DFT results

An O atom (bonded to 2 Ga and 1 Zn; 2.75 Å from the defect) at an O vacancy holding two H (charge 0; as two H on metals; the missing O was bonded to 1 In, 1 Ga and 2 Zn; nearest metals Ga at 1.9 Å, Zn at 2.2 Å, In at 2.4 Å, Zn at 2.5 Å and Ga at 3.5 Å) in a-InGaZnO4 model prepared by cooling at 3 K/ps was studied in LAK on r²SCAN geometries (remark: such values missed their lab check; a learned potential made the glass), where its ¹⁷O quadrupole coupling constant (C_Q) equals 4.29 MHz.